Formula; Symmetry; System; Theory; Result
(001) Ca2 Fe7 O11 surface; No. 12; terminated by O over Fe and, on the other side, terminated by CaO over O and Fe; r2SCAN; "surface energy averaged over both terminations 1.40 J m-2; average tensile surface stress (τ11 + τ22)/2 -0.7 N/m"
(110) Ni3 Si5 Y2 surface; No. 72; terminated by half a plane of Y over Si and, on the other side, terminated by half a plane of Y over 2 Si; r2SCAN; "surface energy averaged over both terminations 1.72 J m-2; average tensile surface stress (τ11 + τ22)/2 1.4 N/m"
(010) Bi1 Pd3 surface; No. 51; terminated by PdBi over 2 Pd and, on the other side, terminated by 2 Pd over PdBi, pattern: 1 of 2 that end so; r2SCAN; "surface energy averaged over both terminations 1.14 J m-2; average tensile surface stress (τ11 + τ22)/2 1.5 N/m"
(001) In2 La1 Pd1 surface; No. 63; terminated by In over In and, on the other side, terminated by LaPd over In; r2SCAN; "surface energy averaged over both terminations 1.12 J m-2; average tensile surface stress (τ11 + τ22)/2 0.7 N/m"
ErCu4Al8; I4/mmm; (110) surface, ending in half a plane of Al over 2 Al and 2 Cu and, on the other side, ending in half a plane of Al over ErCu2; r2SCAN; "surface energy averaged over both terminations 1.43 J m-2; average tensile surface stress (τ11 + τ22)/2 1.9 N/m"
(001) Cr1 N2 W1 surface; No. 38; terminated by W over Cr and, on the other side, terminated by 2 N over Cr; r2SCAN; "surface energy averaged over both terminations 2.25 J m-2; average tensile surface stress (τ11 + τ22)/2 4.4 N/m"
Co2Ir; Cm; (20-1) surface, ending in 3 Co over CoIr2 and, on the other side, ending in CoIr2 over 3 Co; r2SCAN; "surface energy averaged over both terminations 2.22 J m-2; average tensile surface stress (τ11 + τ22)/2 2.5 N/m"
(011̄5) Cr2 O6 Sn1 Zn1 surface; No. 146; terminated by O over Zn and, on the other side, terminated by O over O and CrSn; r²SCAN+U; "surface energy averaged over both terminations 1.73 J m-2; E − E_VBM of occupied surface states 0.93 eV; onset of empty surface states below the bulk CB edge 0.61 eV; average tensile surface stress (τ11 + τ22)/2 1.3 N/m"
(001) B2 C1 Co2 Pr1 surface; No. 139; terminated by B over 2 Co and, on the other side, terminated by PrC over B; r2SCAN; "surface energy averaged over both terminations 1.86 J m-2; average tensile surface stress (τ11 + τ22)/2 1.3 N/m"
(112̄1) In1 Pd1 Tb1 surface; No. 189; terminated by PdIn over Tb and, on the other side, terminated by 2 Pd over 2 Tb; r2SCAN; "surface energy averaged over both terminations 1.13 J m-2; average tensile surface stress (τ11 + τ22)/2 1.1 N/m"
Na3NbS4; Fdd2; (100) surface, ending in S over half a plane of S and S and, on the other side, ending in half a plane of S over S, S, NaS, Na, NaNb, NaNb, Na, NaS, S, S, S, 2 S, S, Na, Nb, Na4S2, Nb, Na, S, 2 S, S, S, S, NaS, Na, NaNb, NaNb, Na, NaS, S, S, S, 2 S and S; r2SCAN; "surface energy averaged over both terminations 0.30 J m-2; E − E_VBM of occupied surface states 0.36 eV; average tensile surface stress (τ11 + τ22)/2 0.1 N/m"
La2AlSb4; P-4m2; (100) surface, ending in LaAlSb2 over LaSb2 and, on the other side, ending in LaSb2 over LaAlSb2; r²SCAN+rVV10; "surface energy averaged over both terminations 0.94 J m-2; average tensile surface stress (τ11 + τ22)/2 1.1 N/m"